Calculated properties

HSE06-D3(BJ)//r²SCAN+rVV10 with a CCSD(T) cluster correction run on α-cristobalite SiO2(101) with 4.9 single silanols per nm², etch step (*O)2Si(OH)2 + H2O(g) + NH3(g) → (*O)Si(OH)3 + *OH + NH3(g) (H2O breaking the Si-O back bond, with NH3 as the proton's relay; once the site has reacted with 1 H2O), 1.63 nm² cell (remark: not checked against measurements) finished: total binding energy of the two coadsorbed reactants relative to the free molecules and surface (negative if bound) = -1.27 eV, overall reaction energy (isolated reactants to isolated products) = -0.05 eV, ΔE_rxn from isolated reactants to adsorbed products (before desorption) = -0.72 eV
HSE06-D3(BJ)//r²SCAN+rVV10 run on Si(100)-(2×1) slab fully H-capped at the dimers, one H per dimer atom, etch step (*Si)2(*SiH)SiF + HF(g) + NH3(g) → (*Si)2SiF2 + *SiH2 + NH3(g) (HF breaking the Si-Si dimer bond, with NH3 as the proton's relay), 1.18 nm² cell (remark: not checked against measurements) finished: total binding energy of the two co-adsorbed molecules before reaction (negative if bound) = -0.91 eV, overall reaction energy, separated reactants to separated products = -1.38 eV, energy of reaction from the isolated reactants to the adsorbed products, without desorption = -1.57 eV, product desorption energy = 0.19 eV